First-principles data

Task: estimate the HISS result for a substitutional nitrogen impurity (N_O) in an amorphous oxide of Ga and Zn in the atomic ratio 5:1 (at an O site with original Ga–O bond lengths of 1.79, 1.88 and 1.91 Å, E$_F$ at the CBM, referenced to ½N$_2$ and ½O$_2$) (remark: a learned potential made the glass; not checked against measurements, and a related check on crystals missed; one site in one model).
Answer: formation energy of the defect in the +1 charge state 7.37 eV and formation energy of the defect in the -1 charge state 2.54 eV

Q: What does r2SCAN give for interstitial O near the a-HfO$_2$/a-InGaZn$_4$O$_7$ interface (2.8 Å into the amorphous InGaZn4O7 from interface 1, bonded to 1 In + 1 O + 1 Zn at charge +1, bonded to 1 Ga + 3 Zn at charge -2, Fermi level at the VBM of amorphous InGaZn4O7, against O2 molecules) (remark: one site in one model; not checked against measurements)?
A: The formation energy, charge state +1 is 0.69 eV and the formation energy, charge state 0 is 0.83 eV.

Q: What does r2SCAN give for a substitutional nitrogen impurity (N_O) in an amorphous oxide of In and Zn in the atomic ratio 2:1 (O site initially coordinated by four In (2.05, 2.10, 2.20, 2.34 Å), Fermi level at the CBM, chemical potentials from ½N$_2$ and ½O$_2$) (remark: a learned potential made the glass; not checked against measurements, and a related check on crystals missed; one site in one model)?
A: The formation energy of the defect in the +1 charge state is 4.65 eV.

Q: What does r2SCAN+rVV10//rev-vdW-DF2 give for SiN(C(CH$_3$)(NCH(CH$_3$)$_2$))(CH(CH$_3$)$_2$)* on Co/Si-terminated CoSi(100) (remark: the same calculation in rev-vdW-DF2 missed its lab check; the slab's lower magnetic state isn't used)?
A: The formation energy (gas-phase reference states: CH$_4$, NH$_3$, SiH$_4$, H$_2$) is 5.54 eV.

Task: estimate the optB88-vdW//rev-vdW-DF2 result for SiI$_2$OH/MoSi$_2$(110) (tetragonal phase, Mo/Si-terminated) (remark: the same calculation in rev-vdW-DF2 missed its lab check).
Answer: formation energy (gas-phase reference states: H$_2$O, SiH$_4$, HI, H$_2$) -4.87 eV

Task: estimate the r2SCAN+rVV10//rev-vdW-DF2 result for the PH$_2$/Rh(211) adsorption system (remark: the same calculation in rev-vdW-DF2 missed its lab check; some starts fell apart, so it may be short-lived; the slab's lower magnetic state isn't used).
Answer: formation energy w.r.t. PH$_3$(g) + H$_2$(g) -2.35 eV

Q: What does HISS give for interstitial F in loosely packed, low-density amorphous InGaZnO$_4$ (4.75 g/cm³) (site of a twofold-coordinated fluoride anion at charge -1, F–In distances of 2.17 and 2.25 Å, Fermi energy at the conduction band edge, with respect to ½F$_2$) (remark: a learned potential made the glass; not checked against measurements; one site in one model)?
A: The formation energy of the defect in the -1 charge state is -3.77 eV.

Task: estimate the RPBE result for a single vacancy at the (210) surface of face-centered cubic iridium (unreconstructed surface) (remark: not checked against measurements; this ideal face wouldn't be stable in equilibrium).
Answer: E$_{form}$ vs. bulk -0.23 eV